First-principles data

## surface reaction CH3CH2I_ads → CH2CH2I_ads + H_ads on Rh(111) with 9.9 × 10¹⁴ cm⁻² of preadsorbed F, slab cell with a surface area of 1.01 nm²
optB88-vdW//rev-vdW-DF2 results
remark: the same calculation in rev-vdW-DF2 missed its lab check on clean surfaces' barriers; the barrier may be too high, as the path starts above the reactants' lowest state; any barrier to entering the layer is left out
energy of the activated complex relative to the reactant in the gas phase: -0.68 eV

## GaN(0001) with θ(Cl) = 3/4 ML, 1 ML being one per top Ga, recoil ejection of Cl from the surface, 4.642 eV primary knock-on atom Cl in the topmost position, 1 Cl–Ga bond to the slab, directed along the normal toward vacuum, 1.05 nm² cell, 0 K, one simulation
r²SCAN molecular dynamics results
net potential-energy increase ΔE_p after 10.46 fs: 0.85 eV
net potential-energy increase ΔE_p after 23.32 fs: 1.99 eV
net potential-energy increase ΔE_p after 38.99 fs: 2.88 eV
net potential-energy increase ΔE_p after 55.83 fs: 3.44 eV
net potential-energy increase ΔE_p after 75.48 fs: 3.66 eV

## polar o-phase (Pca21) Hf0.5Zr0.5O2 (001) film with 6 layers of metal ions and vacuum on both sides, polar axis c, Hf and Zr in alternate planes, 1×2 cell, with 2 × (OH⁻ added on the positive face and H⁺ added on the negative face), doped with 1 Y for Hf and 1 interstitial H per 53 Å² cell, dopants in the outermost cation layer at the polarization's positive face
r²SCAN on r²SCAN+rVV10 geometries results
remark: the same calculation in r2SCAN+rVV10 missed its lab check; includes a lasting rearrangement of the host
ΔE_seg of Y from the middle of the slab (favorable if < 0): -1.166 eV per Y

## alpha-quartz SiO2 (space group P3221), C on Si's site next to interstitial K, charge 0, spin 1/2, about C1 symmetry, nucleus: Si with 4 O at 1.60 to 1.64 Å, 2.67 Å from the atom with the most spin
DD-PBE0 on HSE06 geometries results
local spin population from Voronoi analysis: 0.003 electrons

## O-covered Ir(111) (0.25 ML, fcc sites, 2×2), surface Ir atom (bonded to O and 9 Ir, and to I of the adsorbate; 1.2 Å below the adsorbate-free surface's top heavy atom; one of 2 alike) beside intact adsorbed TiI4, adsorbed at a surface density of 0.98 × 10¹⁴ per cm²
r²SCAN on r²SCAN+rVV10 geometries results
remark: at best metastable, as a reacted form is lower; a bond of the surface opens
Q_Bader of Ir (ground state): 0.21 e
q_Bader(Ir) with the core hole (hole charge included): 0.05 e

## monoclinic HfO2 (space group P21/c), Sn–H defect pair (Sn_Hf–H_i), N↑ − N↓ equivalent to 0 μB at q = -1 and 1 μB at q = -2, higher-lying local minimum at q = -2
HISS results
remark: one charge is never the lowest (negative U); the pair isn't bound at some charges; from an extrapolated curve; such values missed their lab check
energy released on relaxing charge state -2 from the equilibrium geometry of charge state -1 to its own: 1.23 eV
Huang–Rhys factor in charge state -2, starting from the geometry of charge state -1: 27

## ordered Hf0.5Zr0.5O2 (space group Pc), C–Y defect pair (C_O–Y_Zr), polar orthorhombic phase, Hf and Zr in alternate (001) planes, charge +1, on the O site with 2 Zr at 2.04 to 2.16 Å and 1 Hf at 2.13 Å, atom: Hf with 6 O at 2.01 to 2.27 Å and 1 C at 2.11 Å, 2.1 Å from the defect
r²SCAN ΔSCF results
remark: such values missed their lab check, which had only other elements; the frozen core may make Hf's shifts 10 to 20% too large
Hf 4f core-level shift relative to the perfect crystal: -0.62 eV
initial-state contribution to the Hf 4f core-level shift relative to the perfect crystal: -0.43 eV
final-state contribution to the Hf 4f core-level shift relative to the perfect crystal: -0.19 eV

## ligand-exchange pathway from Ti(CH3)Cl3 + AlCl3 to TiCl4 + Al(CH3)Cl2 in the gas phase
ωB97X-D3(BJ) results
ΔS‡ (298 K, 1 bar, singlet path, vs. separated reactants): -166.8 J/(mol K)
ZPE correction to the singlet barrier height measured from the isolated reactants: 4.3 kJ mol⁻¹

## O-covered Mo(110) (0.50 ML, threefold sites, 2×1), Cl atom (bonded to 3 Mo of the surface) of the adsorbed product of the step MoO2Cl2 → MoO2Cl* + Cl*, adsorbed at a surface density of 0.89 × 10¹⁴ per cm²
r²SCAN ΔSCF on r²SCAN+rVV10 geometries results
remark: not checked against measurements; the product may have lower forms
ΔBE(Cl 2p3/2) vs. Cl bonded to Mo in MoO2Cl2(g) (adsorbate-free surface work function Φ added): -2.61 eV
Cl 2p3/2 BE shift, initial-state part (adsorbate-free surface WF added, reference: Cl bonded to Mo in gas-phase MoO2Cl2): 0.19 eV
Cl 2p3/2 BE shift due to final-state effects, referenced to Cl bound to Mo in MoO2Cl2 vapor (WF of the adsorbate-free surface added to the BE): -2.80 eV

## Cu at the Σ3 (112) coherent twin (symmetric tilt about [1-10]) in bcc W, substitutional solute on the W site, 1.36 atoms nm⁻²
LAK + Landauer transport results
remark: the same calculation in r2SCAN missed its lab check on pure metals' clean boundaries; the functionals differ widely on the added resistance; may not be converged
additional specific resistance due to the solute: 0.24 fΩ m²
specific resistance (resistance × area): 1.35 fΩ m²
average reflection probability R: 49.7 %
conductance per area from the Landauer formula: 0.3678 ×10¹⁵ S/m²

## the reaction HCO* → CO* + H* on Al-terminated NiAl(100)
harmonic transition-state theory on optB88-vdW//rev-vdW-DF2 results
remark: the same calculation in rev-vdW-DF2 missed its lab check on barriers
log10 of the rate constant of the forward reaction in s⁻¹ at 200 °C: -5.8
log10 of the rate constant of the forward reaction in s⁻¹ at 300 °C: -2.4
log10 of the rate constant of the forward reaction in s⁻¹ at 400 °C: 0.0
base-10 logarithm of the per-site reverse rate constant in s⁻¹ at 300 °C and unit coverages: 1.3

## a-GaZnO (Ga:Zn = 1:5), O atom (bonded to 2 Ga and 2 Zn at 1.88 to 2.18 Å), quenched structure 4, no defects
HSE06 on r²SCAN geometries results
remark: such values missed their lab check; a learned potential made the glass; the sign means little, as η is near 1
¹⁷O quadrupole coupling constant (C_Q): -2.62 MHz

## amorphous In-Zn oxide (In:Zn = 1:5), Zn atom (bonded to 4 O at 1.98 to 2.04 Å), defect-free, quenched sample 3
r²SCAN results
remark: such values missed their lab check; a learned potential made the glass
⁶⁷Zn quadrupolar coupling constant C_Q: 21.8 MHz
electric field gradient asymmetry parameter: 0.63

## a free-standing (-201) film of 6 cation layers cut from β (C2/m) Ga2O3, indexed on a 12.2 × 3.0 × 5.8 Å cell, 2×1 cell, with 1 × (O replaced by 2 Cl) on each face per 45 Å² cell
LDA on r²SCAN+rVV10 geometries results
remark: not checked against measurements
surface energy per unit area (mean of both faces, relative to the crystal and free HCl and H2O at 0 K): 0.44 J/m2
energy relative to the bulk β (C2/m) phase and free HCl and H2O at 0 K: 102.5 meV per cation
ΔE per O → 2 Cl exchange vs. the bare slab (HCl in, H2O out, negative if favorable): -1.778 eV
absolute difference in E_vac between the top and bottom surfaces: 0.00 eV

## In-Ga-Zn oxide (amorphous, 1:3:2 metal atomic ratio), O atom (bonded to 1 In, 1 Ga and 2 Zn; 3.84 Å from the defect) at an O vacancy (charge +2; the missing O was bonded to 2 In, 1 Ga and 1 Zn; nearest metals Zn at 2.2 Å, In at 2.3 Å, In at 2.3 Å, Ga at 2.9 Å and Ga at 3.2 Å)
HSE06 on r²SCAN geometries results
remark: such values missed their lab check; a learned potential made the glass
¹⁷O quadrupole coupling constant (C_Q): -2.69 MHz

## a-InGaZnO4 surface with an areal OH density of 6.9 × 10¹⁴ cm⁻², reaction O-H* + Sn(tBu)(NMe2)3 → O-Sn(tBu)(NMe2)2* + HNMe2 (first ligand exchange), A_cell = 1.16 nm²
r²SCAN+rVV10 results
remark: one patch of a glass that a learned potential made
TS bond length of the new H-N bond: 1.38 Å
TS bond length of the new Sn-O bond: 2.24 Å
saddle-point distance R(O···H) of the bond broken in the reaction: 1.12 Å
saddle-point distance R(Sn···N) of the bond broken in the reaction: 2.22 Å
lower limit for the imaginary reaction-coordinate frequency of the activated complex: 469 cm^-1

## rutile GeO2 (space group P42/mnm), Fe on Ge's site, charge +1, spin 3/2, about D2h symmetry, nucleus: Fe with 6 O at 1.84 to 1.88 Å, part of the defect and with the most spin
HSE06 results
remark: transition-metal guests' couplings missed their lab check; the orbital term is left out, and may be large
isotropic ⁵⁷Fe hyperfine coupling constant A_iso: -14.3 MHz
anisotropic ⁵⁷Fe hyperfine coupling constant b (A∥ = a + 2b): 0.89 MHz

## amorphous In-Ga-Zn oxide (In:Ga:Zn = 1:1:2), 18 In atoms, defect-free, quenched sample 8
r²SCAN results
remark: not checked against measurements; a learned potential made the glass
site-averaged In 1s binding energy shift ΔE_B neglecting final-state effects for the 8 atoms with a first coordination shell of 5 O, relative to the overall In average: 0.07 eV
site-averaged In 1s binding energy shift ΔE_B neglecting final-state effects for the 8 atoms with a first coordination shell of 6 O, relative to the overall In average: -0.18 eV

## AlAs, Te–vacancy defect pair (Te_As–Va_As), charge 0, atom: Te with 4 Al at 2.67 to 3.10 Å, part of the defect
r²SCAN results
remark: leaves out electrons in basins with no nucleus
QTAIM atomic charge of Te in the ground state: -1.35 e

## amorphous In-Ga oxide (In:Ga = 1:1), O atom (bonded to 1 In and 2 Ga; 2.74 Å from the defect) at an O vacancy holding one H (charge -1; as H on metal; the missing O was bonded to 2 In and 2 Ga; nearest metals Ga at 2.3 Å, In at 2.3 Å, Ga at 2.5 Å, In at 2.7 Å and Ga at 2.8 Å)
r²SCAN results
remark: not checked against measurements; a learned potential made the glass; it may ionize in a larger cell; metals trap two of the electrons, and in HSE06 such forms are almost never as stable as charge +1; without the cell's charged background, about 0.2 eV higher per unit of positive charge; with the core hole its sign may differ
O 1s binding energy shift in the initial-state approximation, relative to the O mean in the pristine film: -0.20 eV
initial-state contribution to the O 1s binding energy shift, referenced to the same atom with no defect present: -0.17 eV

## RuAl(110) with 4.0 F per nm² on its terrace, etch step *RuF2 + *F → RuF3(g) (the Ru is an adatom, and takes F from the terrace), 1.00 nm² slab cell
transition-state theory on r²SCAN+rVV10 results
remark: not checked against measurements; a higher saddle may lie on the way; r2SCAN+rVV10's magnetism here may be an artefact; the products lie above the transition state
log10(k [s⁻¹]) of the activated step at 25 °C: -5.8
log10(k [s⁻¹]) of the activated step at 250 °C: 2.3
log10(k [s⁻¹]) of the activated step at 600 °C: 6.6

## bixbyite In2O3, Al–Hf defect pair (Al_In–Hf_In), net charge +1, on 6-fold In (In–O distance 2.18 Å) and 6-fold In (In–O distances 2.13 to 2.23 Å) sites
r²SCAN results
partial charge q from Bader analysis of one O atom 3.8 Å away from the defect center, the higher in signed value of 2 types there: -1.32 e
Bader charge of one In atom 3.9 Å from the defect center: 1.94 e
Bader charge of one In atom 4.5 Å from the defect center: 1.92 e
Bader charge of one In atom 4.6 Å from the defect center: 1.92 e
Bader charge of one In atom 5.3 Å from the defect center: 1.94 e

## stibnite (Sb2S3), F interstitial defect (F_i)
DD-RSH-CAM results
remark: a lower state may be missing; a further charge may be stable; this method missed its lab check
lowest charge state that is stable: -1 e

## an O vacancy near the interface of amorphous HfO2 on amorphous Al2O3, 3.0 Å into the amorphous Al2O3 from interface 1, at a site bonded to 3 Al, Fermi level at the VBM of amorphous HfO2, against O2 molecules
HSE06 results
remark: one site in one model; not checked against measurements
formation energy of the 0 charge state: 6.27 eV